DFT results

cleavage of the Si–H bond in the silicon cluster model SiH(SiH$_3$)$_2$–H by NH$_3$ in aqueous solution, reactants plus 3 explicit H2O, etchant conc. 1 M, direct non-adduct route
functional: PBE0-D3(BJ)/SMD//B3LYP-D4
remark: this method missed its lab check; rough, as its top isn't a saddle
largest free energy barrier at 25 °C measured from the reactants or any preceding minimum: 155.5 kJ mol⁻¹
lg(k/s⁻¹) per bond from Eyring theory at 25 °C and c(etchant) = 1 mol/L: -14.4